First-principles data

Calculations on Ag_Rh in RhSi(011) (structure type MnP, Si termination, depth 3.3 Å) (lattice parameters b < a < c) with rev-vdW-DF2 yield a height of Ag above the clean surface's top atoms of -3.21 Å, a displacement of Ag from the lattice site of 0.11 Å, a distance from Ag to the nearest Si of 2.53 Å, a distance from Ag to the nearest Rh of 2.81 Å, a Bader charge of Ag of -0.25 e and a largest displacement of a host atom of 0.23 Å.
With scalar-relativistic r²SCAN, we obtain for a two-atom system of uncharged Li and Al in free space (lowest electronic state found, interaction energy divided by the bare nuclear Coulomb repulsion) (remark: not checked against measurements) a screening function (1.2 Å apart) of 0.0176, a screening function (1.3 Å apart) of 0.0141, a screening function (1.4 Å apart) of 0.0111, a screening function (1.5 Å apart) of 0.00849, a screening function (1.6 Å apart) of 0.00627 and a screening function (1.8 Å apart) of 0.00283.
Calculations on the aqueous cleavage of the Ge-Si bond of GeH2-Si on an edge of a ten-atom cage cut from silicon and capped with H, as on a (100) face, with Si elsewhere (a cluster model of SiGe) by HF (3 more waters included explicitly, 1 mol dm⁻³ etchant, proceeds directly with no adduct) with ωB97M-V/SMD//B3LYP-D4 (remark: this method missed its lab check) yield a Gibbs energy of the reactant complex relative to the separated reactants (25 °C) of 27.9 kJ/mol, a Gibbs energy of the transition state relative to the separated reactants (Ge-F forms, Ge-Si breaks and 4 H transfers, 25 °C) of 175.9 kJ/mol and a Gibbs energy of the product complex relative to the separated reactants (25 °C) of 36.3 kJ/mol.
With r²SCAN + T-matrix and Boltzmann transport, we obtain for V_N in β-silicon nitride [P6_3/m] (N(6h) site, q = +1, phonon-electron scattering neglected, directionally averaged) (remark: this method missed its lab check on dopants that give free carriers; the defect's scattering is probably a little low; this method makes the pure crystal's conductivity far too high; a lower structure may have been missed; this charge state may not be the stable one) a lattice thermal conductivity at 300 K (1e17 defects/cm³) of 204 W/(m K), a lattice thermal conductivity at 300 K (1e18 defects/cm³) of 199 W/(m K), a lattice thermal conductivity at 300 K (1e19 defects/cm³) of 166 W/(m K), a lattice thermal conductivity at 300 K (1e20 defects/cm³) of 88.3 W/(m K) and a lattice thermal conductivity at 300 K (1e21 defects/cm³) of 33.7 W/(m K).